DFT-LDA predicts that YInCl6 (space group C2/c) has a mean electron mass of 0.83 electron masses.